Simulation summary

Q: What does hybrid DFT (HSE06) give for a silicon self-interstitial in chalcopyrite zinc silicon arsenide?
A: The (+2/0) CTL above the VBM is 0.82 eV, the (+2/0) CTL below the CBM is 0.95 eV, the (0/-1) CTL above the VBM is 1.54 eV, the (0/-1) CTL below the CBM is 0.23 eV, the (-1/-2) CTL above the VBM is 1.60 eV and the (-1/-2) CTL below the CBM is 0.17 eV.

Task: estimate the r2SCAN+rVV10 with HSE06 band edges result for a vacant cadmium site in ordered Mg0.5Cd0.5Te (I-42d, No. 122).
Answer: zero-phonon line energy E_ZPL for capture of an electron by the defect with charge -1 1.23 eV, structural relaxation energy after a defect of charge -1 captures an electron 0.46 eV, average phonon energy for electron capture in charge state -1 20 meV, lower-bound estimate of the Huang–Rhys parameter S for electron trapping in charge state -1 23.6, classical NMP barrier (e⁻ capture, initial charge state -1) 0.32 eV and PL peak position for radiative electron capture by the -1 charge state 0.76 eV

Q: What does r2SCAN with HSE06 band edges give for a vacant nitrogen site in Ca5Si2N6 (C2/m, No. 12) (crystallographic site 4i, (x, y, z) = (0.36, 0, 0.07)) (remark: further charges may be stable)?
A: The (+3/+2) CTL above the VBM is 0.52 eV, the (+3/+2) CTL below the CBM is 3.20 eV, the (+2/+1) CTL above the VBM is 0.87 eV, the (+2/+1) CTL below the CBM is 2.85 eV, the (+1/-1) CTL above the VBM is 2.49 eV and the (+1/-1) CTL below the CBM is 1.23 eV.

Q: What does r2SCAN with HSE06 band edges give for selenium incorporated on the arsenic sublattice in ZnAs2 (zinc diarsenide) (P43212, No. 96) (on the 8b lattice site at 0.0, 0.98, 0.87)?
A: The full width at half maximum of the emission band at 300 K for hole capture at charge 0 is 0.19 eV.

Task: estimate the r2SCAN+rVV10 result for an ordered Cd0.75Zn0.25Se(110) slab (P-43m, No. 215) (outermost layer CdZnSe2, subsurface Se, from the bulk band edges).
Answer: electron affinity (EA) 4.86 eV

Q: What does r2SCAN+rVV10 give for an In2Se2S(101) slab (I41md, No. 109) (outermost layer half a layer of In, subsurface 3 Se)?
A: The work function φ is 4.55 eV.

Task: estimate the r2SCAN+rVV10 with HSE06 band edges result for Br on S's site in AsS2 (P21) (site 2a at 0.32 0.51 0.44).
Answer: (+1/-1) CTL above the VBM 1.14 eV and (+1/-1) CTL below the CBM 0.92 eV

Q: What does DFT (r2SCAN) give for a Ti3B2(100) slab (P4/mbm, No. 127) (outermost layer Ti, subsurface B)?
A: The site-projected magnetic moment of the outermost Ti atoms is 0.00 Bohr magnetons.

Q: What does r2SCAN with HSE06 band edges give for silver on the copper site in Ag2CuAsO4 (P1, No. 1) (growth conditions most conducive to defect formation)?
A: The defect formation energy at mid-gap is -0.07 eV.

Task: estimate the r2SCAN+rVV10 result for As2SeS2 (R-3m, No. 166).
Answer: E_exf per unit area 19.4 meV/Å^2, E_exfol/atom 45 meV atom⁻¹, ionization potential (IP) of the isolated layer 5.92 eV and electron affinity (EA) of a single layer 4.82 eV

Task: estimate the DFT (r2SCAN) result for a CaAu4Si2(001) slab (Cmmm, No. 65) (outermost layer half a layer of CaAu2, subsurface Au2Si2).
Answer: outward shift δz of outer Ca atoms with respect to mid-slab -0.26 angstrom

Q: What does r2SCAN+rVV10 with HSE06 band edges give for praseodymium incorporated on the silver sublattice in ordered AgInSe1.5S0.5 (C2, No. 5) (growth conditions most conducive to defect formation) (remark: further charges may be stable)?
A: The formation energy (charge +2, Fermi level at VBM) is 0.83 eV, the formation energy (charge +1, Fermi level at VBM) is 1.94 eV and the formation energy (charge 0, Fermi level at VBM) is 3.10 eV.

Q: What does r2SCAN with HSE06 band edges give for Cl on O's site in ZnO2 (Pa-3)?
A: The zero-phonon line energy E_ZPL for capture of an electron by the defect with charge 0 is 2.94 eV, the structural relaxation energy after a defect of charge 0 captures an electron is 1.42 eV, the average phonon energy for electron capture in charge state 0 is 43 meV, the lower-bound estimate of the Huang–Rhys parameter S for electron trapping in charge state 0 is 32.9, the classical NMP barrier (e⁻ capture, initial charge state 0) is 0.41 eV and the PL peak position for radiative electron capture by the 0 charge state is 1.52 eV.

Q: What does hybrid DFT (HSE06) give for terbium incorporated on the zinc sublattice in Zn2BeO3 (Imm2, No. 44) (remark: 4f levels left out)?
A: The (+1/0) CTL above the VBM is 3.52 eV and the (+1/0) CTL below the CBM is 0.06 eV.

Q: What does DFT (r2SCAN) give for an ordered W0.25Mo0.75(100) slab (C2/m, No. 12) (outermost layer WMo3, subsurface WMo3)?
A: The outward shift δz of outer Mo atoms with respect to mid-slab is -0.08 angstrom and the outward shift δz of outer W atoms with respect to mid-slab is -0.09 angstrom.

Q: What does DFT (r2SCAN) give for a (111)-oriented surface of tolovkite (IrSbS) (P213, No. 198) (outermost layer 3 Sb, subsurface S and, on the other side, outermost layer 3 S, subsurface Sb)?
A: The surface energy γ̄ (mean of top and bottom surfaces) is 1.71 J/m^2 and the mean direction-averaged surface stress (tensile positive) is 1.1 N/m.